{"formula": "first transition state (TS1) along the pathway by which HF breaks the Mo–O bond of MoO2(OH)-OMoO2OH (a cluster representing MoO3) in water", "case": "3 further explicit waters, etchant at 1 mol/L, a path on which the metal first binds the new group; at this point: Mo-F forms and H transfer", "xc": "ωB97M-V/SMD//B3LYP-D4", "Mo-F Wiberg bond order (forming bond)": 0.06}